ωB97M-V/SMD//B3LYP-D4 gives the aqueous cleavage of the Si-O bond of SiF2-O in the ring SiF2O(SiH2O)4 (a cluster model of SiO2) by water (helped by H3PO4) (extra explicit waters: 3, etchant: 1 M, mechanism: associative) (remark: this method missed its lab check) a ΔG‡ at 25 °C (maximum rise in G from the reactants or any prior minimum) of 60.2 kJ mol⁻¹, a common logarithm of the transition-state theory (TST) rate per bond per second in 1 molar etchant at 25 °C of 2.2 and a log k<sub>2</sub> (Eyring, per bond, k<sub>2</sub> in M⁻¹ s⁻¹, 25 °C, infinite dilution) of 2.2.
PBEsol + Boltzmann transport with a constant relaxation time gives In<sub>4</sub>Pd<sub>2</sub>Y<sub>5</sub> (space group Pbam) (after r2SCAN structural relaxation, unit cell with c < a < b) (remark: the same calculation in r2SCAN missed its lab check on Hall coefficients for a constant mean free path; a component's sign depends on the scattering that is assumed; so anisotropic that a polycrystal's value can lie far from the mean) an ordinary R<sub>H</sub> at 295 K (H ∥ a, low-field limit, negative if electron-like) of -5.55 ×10⁻¹⁰ m³/C, a weak-field ordinary Hall coefficient at 295 K with the magnetic field along the b axis of 2.14 ×10⁻¹⁰ m³/C, a normal Hall coefficient at 295 K in a weak magnetic field parallel to c (negative for n-type conduction) of 4.47 ×10⁻¹⁰ m³/C and a direction-averaged ordinary low-field Hall coefficient R<sub>H</sub> at 295 K (negative for electrons) of 0.356 ×10⁻¹⁰ m³/C.
r2SCAN+rVV10 predicts that a 180°-twisted HfSe<sub>2</sub> bilayer with AbC AcB stacking (compressed along the stacking direction at 2 GPa, stacking written bottom first, anions in caps) (remark: not checked against measurements) has a zone-center VBM energy with the top-side vacuum level set to zero of -5.831 eV, a contribution of layer 1 from the bottom to the valence band maximum of 73 %, a contribution of layer 2 from the bottom to the valence band maximum of 27 %, an E<sub>CBM</sub>(M) − E<sub>vac</sub> (top side) of -4.962 eV, a layer-projected weight of the conduction band minimum (CBM) on layer 1 from the bottom of 10 % and a layer-projected weight of the conduction band minimum (CBM) on layer 2 from the bottom of 90 %.
PBE0-D3(BJ) on r2SCAN+rVV10 geometries gives the reaction Nb-O + H2O → Nb-OH + H-O of one molecule with one Nb-O bond in amorphous Nb2O5 (at one 1.91 Å bond picked as typical, with the attacked Nb bonded to 5 O, and the leaving O to 2 Nb at an angle of 151° to the bond) (remark: the same calculation in r2SCAN+rVV10 missed its lab check on reaction energies; a learned potential made the glass; other bonds change too; the search is unsure in glasses with a metal; the attacked bond doesn't fully break) an E(product) − E(empty glass) − E(free molecule) of -0.27 eV.
CCSD(T)//ωB97X-D3(BJ) gives gaseous GaMeBr2 (name: dibromo(methyl)gallium) (remark: not checked against measurements) an adiabatic ionization potential of 9.93 eV, an adiabatic electron affinity EA_ad of 1.25 eV and a VDE of the anion of 2.42 eV.
r2SCAN+rVV10 gives the (010)-oriented surface of orthorhombic Pca21 HfO<sub>2</sub> (polar axis c, with water at a chemical potential of -1.0 eV from a free molecule's energy at 0 K, lowest termination found) (remark: this method missed its lab check) a surface energy of 1.08 J/m².
ωB97M-V//ωB97X-D3(BJ) gives the gas-phase ion-pair formation e⁻ + PtMe2 → PtMe⁻ + CH3⁺ + e⁻ (remark: not checked against measurements) a thermodynamic threshold energy at 0 K of 11.06 eV.
DD-r2SCAN + one-dimensional multiphonon theory with HSE06 coupling predicts that Ni<sub>Zn</sub> in zinc-blende ZnSe (total magnetic moment 2 μB for q = 0 and 1 μB for q = -1) (remark: other routes probably dominate; such values missed their lab check badly, and real capture can be far faster) has a direct multiphonon-emission cross section for conduction-band electron capture at 300 K, q = 0 of 3.1e-20 cm².